a learned potential, harmonic, on a structure that the potential relaxed and DFT didn't run on monoclinic Cs2Ca3I8 (C2/m) finished: lowest optical phonon at Γ (negative if imaginary) by a learned potential = 25 cm⁻¹, highest phonon at Γ without the LO shift by a learned potential = 208 cm⁻¹, lowest phonon among the waves that double the cell (negative if imaginary) by a learned potential = 10 cm⁻¹, most imaginary phonon (negative, or 0 if there is none) by a learned potential = 0 cm⁻¹, top of the phonon spectrum by a learned potential = 225 cm⁻¹, mean phonon frequency by a learned potential = 86 cm⁻¹
a learned potential, harmonic, on a structure that the potential relaxed and DFT didn't run on rhombohedral Sc2GeSe (R-3m) finished: lowest optical phonon at Γ (negative if imaginary) by a learned potential = 150 cm⁻¹, highest phonon at Γ without the LO shift by a learned potential = 257 cm⁻¹, lowest phonon among the waves that double the cell (negative if imaginary) by a learned potential = 84 cm⁻¹, most imaginary phonon (negative, or 0 if there is none) by a learned potential = 0 cm⁻¹, top of the phonon spectrum by a learned potential = 288 cm⁻¹, mean phonon frequency by a learned potential = 180 cm⁻¹
a learned potential, harmonic, on a structure that the potential relaxed and DFT didn't run on cubic Fe2TiSi (Fm-3m) finished: lowest optical phonon at Γ (negative if imaginary) by a learned potential = 308 cm⁻¹, highest phonon at Γ without the LO shift by a learned potential = 345 cm⁻¹, lowest phonon among the waves that double the cell (negative if imaginary) by a learned potential = 196 cm⁻¹, most imaginary phonon (negative, or 0 if there is none) by a learned potential = 0 cm⁻¹, top of the phonon spectrum by a learned potential = 451 cm⁻¹, mean phonon frequency by a learned potential = 288 cm⁻¹